Calculated properties

Within PBE0-D3(BJ)//ωB97X-D3(BJ), the gas-phase ion-pair formation e⁻ + BCl3(NMe3) → BCl3⁻ + NMe3⁺ + e⁻ (remark: not checked against measurements) is found to have a thermochemical reaction threshold ΔE(0 K) of 8.27 eV.